| compound | symmetry | functional | unscreened plasma energy of free electrons [eV] | least unscreened plasma energy over polarisations [eV] | lowest plasmon [eV] | plasmonic quality −ε1/ε2 at 633 nm | sunlight absorbed by an opaque piece [%] | daylight through a 10 nm film [%] |
|---|---|---|---|---|---|---|---|---|
| Pd5AlSi | P4/mmm | r2SCAN | 5.21 | 4.98 | 16.73 | 0.07 | 38 | 17 |